First-principles data

With r²SCAN+rVV10, we obtain for the reaction N-WCl4* + N2H4 → N-WCl3(NHNH2)* + HCl (co-reactant's ligand exchange; following N-H* + WCl5 → N-WCl4* + HCl; the grafted W is bonded to one N of the surface; one surface proton has also moved) on β-Si₃N₄(0001) terminated with 6.0 NH₂ and 6.0 NH groups per nm² (in-plane supercell area 1.50 nm²) a d(W-N) of the new bond, product of 2.06 Å.
Calculations on an In atom (bonded to 5 O; to 6 O without the defect; 2.78 Å from the defect) at an O vacancy holding one H (charge -1; as H on metal; the missing O was bonded to 1 In, 2 Ga and 1 Zn; nearest metals Ga at 1.6 Å, Ga at 1.8 Å, Zn at 2.5 Å, In at 2.8 Å and Ga at 3.3 Å) in amorphous InGaZnO_x (In/Ga/Zn molar ratio 2/3/1) with r2SCAN (remark: not checked against measurements; a learned potential made the glass; metals trap two of the electrons, and in HSE06 such forms are almost never as stable as charge +1; without the cell's charged background, about 0.2 eV higher per unit of positive charge; with the core hole its sign may differ) yield an In 1s BE shift (initial state only) vs. mean In BE of the defect-free film of 0.19 eV and a change in the atom's initial-state In 1s binding energy on introducing the defect of -0.04 eV.
With optB88-vdW//rev-vdW-DF2, we obtain for SiH₃CH₃(ads) → CH₃(ads) + SiH₃(ads) on Si-terminated MoSi₂(112) (tetragonal phase) precovered with 2.4×10¹⁴ (CH₃)₃CN per cm² (slab cell with a surface area of 1.65 nm²) (remark: the same calculation in rev-vdW-DF2 missed its lab check on clean surfaces' barriers; a structure isn't fully relaxed; the barrier may be too low, as DFT didn't follow the whole path) an activation energy from the adsorbed reactant of 1.88 eV, an ETS − E(separately adsorbed products) of 2.30 eV and an energy of the activated complex relative to the reactant in the gas phase of 1.47 eV.
With PBEsol on HSE06 geometries, we obtain for a Ta–vacancy defect pair (Ta_Zr–Va_O) in monoclinic ZrO₂ (charge 0, spin 1/2, on the O site with 4 Zr at a mean 2.21 Å, about C1 symmetry, nucleus: Zr with 7 O at 2.04 to 2.27 Å, 3.58 Å from the atom with the most spin) (remark: not checked against measurements) a ⁹¹Zr quadrupole coupling constant CQ of -21.7 MHz.
Calculations on PH3 adsorbed on bare IrO2(110) (coverage 0.83 per nm², reacted: split into PH2 (on Ir and O) and H (on Ir), 1 P-H bond opened) with rev-vdW-DF2 (remark: the same calculation in r2SCAN+rVV10 missed its lab check; the thin slab distorts; other products may be lower) yield an adsorption energy of the reacted state relative to the gas-phase molecule (negative if exothermic) of -2.35 eV.
With PBEsol, we obtain for (Nd, H) co-doped anatase TiO₂ (1 Nd_Ti + 1 H_i in 16 f.u.) (stress-free Pm cell, most stable ordering found, in the frame of the ideal anatase cell with a ≤ b) (remark: the same calculation in PBEsol on the r2SCAN+rVV10 structure missed its lab check) an a-axis high-frequency permittivity ε∞ of 6.43, a relative permittivity at optical frequencies for E ∥ b of 6.30 and an optical permittivity ε∞ along c of 5.85.
With r2SCAN, we obtain for interstitial hydrogen near the interface between Si₂N₂O and Si(001) (depth 0.8 Å in amorphous Si₂N₂O measured from interface 1, 1 Si bonds in the +1 charge state, 1 Si bonds in the -1 charge state, EF at VBM(Si), chemical potential from isolated H₂) (remark: one site in one model; not checked against measurements) an E^f (q = -1) of 0.95 eV.
Calculations on the gas-phase ligand exchange WOF4 + In(CH3)3 → WO(CH3)F3 + In(CH3)2F with transition-state theory with Eckart tunneling on ωB97M-V//ωB97X-D3(BJ) (remark: not checked against measurements) yield a high-pressure-limit log₁₀(reaction efficiency per collision) at 100 °C of -7.3, a high-pressure-limit log₁₀(reaction efficiency per collision) at 200 °C of -6.9, a high-pressure-limit log₁₀(reaction efficiency per collision) at 300 °C of -6.7 and a high-pressure-limit log₁₀(reaction efficiency per collision) at 400 °C of -6.5.
Calculations on the reaction of Al(CH₃CH(CH₂)CH₃)3Br* with TaBr₄* to form Al(CH₃CH(CH₂)CH₃)2Br* and Ta(CH₃CH(CH₂)CH₃)Br₄* on aluminum-terminated Al₃Ta(110) with optB88-vdW//rev-vdW-DF2 (remark: this method puts whole depositions too far uphill) yield a reaction energy for separately adsorbed reactants and products of 0.78 eV.
Calculations on CH₃CH₂OH* → CH₃CH₂O* + H* on Mo(110) precovered with 10.7 O/nm² (slab cell with a surface area of 1.12 nm²) with harmonic transition-state theory on optB88-vdW//rev-vdW-DF2 (remark: the same calculation in rev-vdW-DF2 missed its lab check on clean surfaces' barriers; the layer rearranges into a lower form than its reference; the layer has a lower arrangement that the search missed) yield a 300 °C reverse rate constant per site at unit coverages, log10(k/s⁻¹) of -2.5.
With rev-vdW-DF2//r²SCAN+rVV10, we obtain for a neutral N atom on Si's site in strained Si(001)-2x1:H (+3.0% in-plane, negative for compression) (in-plane supercell area 2.51 nm²) (remark: r2SCAN+rVV10 missed its lab check) an E_seg (layer 9 → layer 1), with that site's H released as ½ H₂(g), negative if favorable of -1.27 eV.
Calculations on a recoil event initiated on the fluorine sublattice of AlF₃ (α-AlF₃, CN 2 (Al), 176-atom box at 0 K, [0.76 0.24 -1 0.91] recoil 28° from the nearest neighbour bond, impact parameter 0.7 Å on the F atom 5.0 Å away along the path, one trajectory, PKA energy 46.9 eV) with r²SCAN molecular dynamics yield an elapsed time t at peak PE of 65.3 fs, a distance of the primary knock-on atom (PKA) from its initial position when the potential energy is highest of 3.37 Å, a minimum Al–Al distance reached in the cell of 2.77 Å, a shortest Al-F interatomic distance in the supercell during the trajectory of 1.15 Å and a minimum F–F distance reached in the cell of 1.25 Å.
Calculations on the ligand transfer F* + SiHCl(CH3)2 → H* + SiFCl(CH3)2, which hands H to a top Mg atom (originally bonded to 5 F) on MgF₂(110) surface (1.58 nm² slab cell) with RPBE//r²SCAN+rVV10 (remark: not checked against measurements; the ligand ends on another atom) yield a reaction energy from the separated reactants to the separated products of 0.86 eV and a desorption energy of the volatile product of -0.82 eV.
With RPBE on r²SCAN geometries, we obtain for dissolved Zn in Ni2Si (space group Pnma) (rich limits set by the pure elements or spontaneous vacancies, ignoring other compounds) (remark: the same calculation in r2SCAN missed its lab check) an activation energy for Ni-vacancy-mediated diffusion at equilibrium under Ni-rich conditions, referenced to the most stable site of 4.00 eV and a Q (V_Ni mechanism, equilibrium, Si-rich, from the most stable site) of 1.22 eV.
With r²SCAN-D4/SMD//B3LYP-D4 with no outer waters, we obtain for [Bi(C₃H₄N₂)(H₂O)₇]^3+ + C₃H₄N₂ <=> [Bi(C₃H₄N₂)₂(H₂O)₆]^3+ + H₂O (aqueous) (ligand, in any protonation state: pyrazole) (remark: the same calculation in ωB97M-V/SMD missed its lab check; the method's mean absolute error on like measurements is 10.1 log units) a base-10 logarithm of the binding constant K at 25 °C of -1.6.
Calculations on the reaction PH3(g) → PH2* + H* (dissociative adsorption; PH2 goes to the Al rest atom and H to the Al adatom) at an adatom and the nearest rest atom (bare Al and bare Al) on otherwise bare AlN(0001) with a 2x2 array of Al adatoms (A_cell = 1.00 nm²) with RPBE//r²SCAN+rVV10 (remark: not checked against measurements; one fragment hasn't reached its own site; other bonds change too) yield a reaction energy ΔE (separated reactants → product) of -1.41 eV.